Computed values

Formula & Symmetry & Method & Remark & Result & experiment \\
\hline
Ga2Au2LaSr & P-3m1, No. 164 & DFT-PBEsol & doubtful & crystallographic density Dx 8.860 g/cm³; average nearest-neighbor distance 2.849 angstrom; lattice parameter a 4.554 angstrom; c-axis length 7.928 angstrom & - \\
phosphorus trioxide & Fdd2, No. 43 & DFT-PBEsol & - & crystallographic density Dx 2.025 g/cm³; average nearest-neighbor distance 1.646 angstrom; lattice parameter a 5.208 angstrom; b lattice parameter 16.59 angstrom; c-axis length 8.351 angstrom; average nearest-neighbor distance at the 3-coordinate P site 1.650 angstrom & P2O3 (monoclinic, P21/m): density = 2.135 g/cm³ \\
InAlPAs & P2221 & DFT-r2SCAN & - & crystallographic density Dx 4.257 g/cm³; average nearest-neighbor distance 2.455 angstrom; lattice parameter a 5.778 angstrom; b lattice parameter 5.790 angstrom; c-axis length 5.775 angstrom; average nearest-neighbor distance at the 4-coordinate As site 2.533 angstrom & - \\
ZrHfCa2Sb3P & Pm, No. 6 & DFT-r2SCAN & - & crystallographic density Dx 5.888 g/cm³; average nearest-neighbor distance 2.867 angstrom; lattice parameter a 7.170 angstrom; b lattice parameter 4.094 angstrom; c-axis length 7.544 angstrom; β (conventional cell) 108.1 ° & - \\